Crystal  Space group  System  Method  Remark  E$_{b}$,p (classical, CC diagram, q = 0 before capture) [eV]
monoclinic hafnium oxide  P2$_{1}$/c  rhenium at the hafnium position (Re$_{\mathrm{Hf}}$), net spin 2 μB at charge +1 and 3 μB at charge 0  HISS  a lower electronic state was found; the host also self-traps holes; from an extrapolated curve; such barriers missed their lab check, and real ones can be far lower  0.79